Calculated properties

[DFT (PBE)] beta-PtAl (110), slab thickness = 10.9 Å: mean distance to the nearest neighbour = 2.606 Å, distance between the film's outermost nuclei = 8.822 Å, shortest distance between two atoms = 2.553 Å
[DFT (PBEsol)] IrNiSi2 (110) (Pmm2), slab thickness = 8.9 Å: mean distance to the nearest neighbour = 2.326 Å, distance between the film's outermost nuclei = 6.990 Å, shortest distance between two atoms = 2.280 Å
[DFT (PBEsol)] GaAlPSb (11-20) (P3m1), slab thickness = 4.1 Å: mean distance to the nearest neighbour = 2.376 Å, distance between the film's outermost nuclei = 3.006 Å, shortest distance between two atoms = 2.287 Å
[PBE+D3(BJ)] ReSTe (P63mc), free-standing 2D crystal, 2-layer: mean distance to the nearest neighbour = 2.505 Å, height between the outermost atoms = 10.18 Å, mean spacing of the layers = 6.634 Å
[DFT (PBEsol)] FeNiB (010) (Ima2), slab thickness = 5.0 Å: mean distance to the nearest neighbour = 2.005 Å, distance between the film's outermost nuclei = 4.058 Å, shortest distance between two atoms = 1.957 Å
[DFT (PBEsol)] NbP (110) (I41md), slab thickness = 8.2 Å: mean distance to the nearest neighbour = 2.461 Å, distance between the film's outermost nuclei = 7.151 Å, shortest distance between two atoms = 2.380 Å
[DFT (PBE)] ZrGe, (10-10) film, about 10 Å thick, with Si for the outermost Ge: mean distance to the nearest neighbour = 2.714 Å, height between the outermost atoms = 8.280 Å, distance from a replaced site to the nearest atom of the rest of the film = 2.683 Å
[r2SCAN meta-GGA] In2GaP2As (010) (Imm2), slab thickness = 12.3 Å: mean distance to the nearest neighbour = 2.442 Å, distance between the film's outermost nuclei = 10.51 Å, shortest distance between two atoms = 2.362 Å
[r2SCAN meta-GGA] tetragonal LaVO4 (110), slab thickness = 7.9 Å: mean distance to the nearest neighbour = 1.836 Å, distance between the film's outermost nuclei = 7.147 Å, shortest distance between two atoms = 1.695 Å
[DFT (PBEsol)] CoCu4, film with its surfaces parallel to the (100) planes, roughly 7 Å in thickness, a {211} face of the cubic parent, outermost copper substituted with aluminum: mean distance to the nearest neighbour = 2.463 Å, height between the outermost atoms = 6.535 Å, distance from a replaced site to the nearest atom of the rest of the film = 2.451 Å
[DFT (PBEsol)] TaZrN (100) (P4/nmm), slab thickness = 4.6 Å: mean distance to the nearest neighbour = 2.079 Å, distance between the film's outermost nuclei = 3.085 Å, shortest distance between two atoms = 1.987 Å
[DFT (PBEsol)] TiMoCo2Si2 (010) (Pmc21), slab thickness = 6.9 Å: mean distance to the nearest neighbour = 2.344 Å, distance between the film's outermost nuclei = 5.508 Å, shortest distance between two atoms = 2.244 Å
[DFT (PBEsol)] orthorhombic NiGe (001) (Pnma), slab thickness = 8.6 Å: mean distance to the nearest neighbour = 2.334 Å, distance between the film's outermost nuclei = 7.426 Å, shortest distance between two atoms = 2.325 Å
[DFT (PBE)] Pt2Mo-type VNi2 (100) (Immm), slab thickness = 5.1 Å: mean distance to the nearest neighbour = 2.421 Å, distance between the film's outermost nuclei = 3.624 Å, shortest distance between two atoms = 2.404 Å
[DFT (PBE)] Si2GeN4 (010) (P21/m), slab thickness = 4.5 Å: mean distance to the nearest neighbour = 1.707 Å, distance between the film's outermost nuclei = 3.665 Å, shortest distance between two atoms = 1.620 Å
[DFT (PBE)] Mn2NiAg (110) (P4/mmm), slab thickness = 6.1 Å: mean distance to the nearest neighbour = 2.554 Å, distance between the film's outermost nuclei = 4.163 Å, shortest distance between two atoms = 2.401 Å
[DFT (PBE)] CuCrAsBr (11-20) (R3m), slab thickness = 3.7 Å: mean distance to the nearest neighbour = 2.428 Å, distance between the film's outermost nuclei = 2.441 Å, shortest distance between two atoms = 2.389 Å
[r2SCAN meta-GGA] BaTeS2 (100) (P-421m), slab thickness = 14.4 Å: mean distance to the nearest neighbour = 2.628 Å, distance between the film's outermost nuclei = 13.72 Å, shortest distance between two atoms = 2.400 Å
[PBE+D3(BJ)] beta-V2O5, free-standing 2D crystal, 1 monolayer: mean distance to the nearest neighbour = 1.704 Å, height between the outermost atoms = 7.108 Å, lattice constant a = 3.549 Å, lattice constant b = 6.288 Å
[DFT (PBEsol)] ordered Ga0.5Al0.5N, film with its surfaces parallel to the (110) planes, roughly 8 Å in thickness, a {100} face of the cubic parent, outermost aluminum substituted with boron: mean distance to the nearest neighbour = 1.867 Å, height between the outermost atoms = 6.400 Å, distance from a replaced site to the nearest atom of the rest of the film = 1.494 Å
[DFT (PBEsol)] ordered Sn0.5Si0.5O2 (010) (P21/c), slab thickness = 4.6 Å: mean distance to the nearest neighbour = 1.767 Å, distance between the film's outermost nuclei = 4.190 Å, shortest distance between two atoms = 1.696 Å
[DFT (PBEsol)] Ga2Ta3 (100) (P4/mbm), slab thickness = 6.8 Å: mean distance to the nearest neighbour = 2.595 Å, distance between the film's outermost nuclei = 5.621 Å, shortest distance between two atoms = 2.553 Å
[r2SCAN meta-GGA] TaAg (001) (P4/nmm), slab thickness = 18.1 Å: mean distance to the nearest neighbour = 2.796 Å, distance between the film's outermost nuclei = 16.64 Å, shortest distance between two atoms = 2.778 Å
[DFT (PBE)] TiSnO4 (Cmmm), (100) surface, 10.0 Å film: mean distance to the nearest neighbour = 1.954 Å, distance between the film's outermost nuclei = 9.429 Å, shortest distance between two atoms = 1.857 Å